{"formula": "Ag2NiTi2Se6", "sg": "P-31m, no. 162", "xc": "r2SCAN meta-GGA", "heat of formation [eV per atom]": -0.76}
{"formula": "BiZrSi2O8", "sg": "I-4m2, no. 119", "xc": "r2SCAN meta-GGA", "heat of formation [eV per atom]": -2.66}